Calculated properties

We ran BEEF-vdW on Sn3Pd2RhYLa2 (010) (space group Amm2) (film 6.5 angstroms in thickness) and found that its computed band gap is 0.00 eV. When SnAu2Sr3 (space group P4/mmm) is calculated with HSE12, the computed band gap is 0.00 eV. We ran LDA on a sheet of HfZr2S3Te3 (space group P1) (3 layers) and found that its computed band gap is 0.00 eV. We ran rMS-RPBEl on Ag2Mg5Ca (100) (space group Immm) (film 9.0 angstroms in thickness) and found that its computed band gap is 0.00 eV. We ran HSE06 on InAuPt2La3Mg2 (010) (space group Amm2) (film 19.7 angstroms in thickness) and found that its computed band gap is 0.00 eV. When Al2Sc3YN6 (space group Cm) is calculated with GW (G0W0@r2SCAN), the computed band gap is 1.37 eV. When a (010) film of Bi5Sb7 (about 13 Å thick ({11-20} on the underlying hexagonal axes), with P for the outermost Sb) is calculated with HISS, the computed band gap is 0.50 eV. When AlB2PAs2 (space group Imm2) is calculated with HSE12s, the computed band gap is 1.26 eV.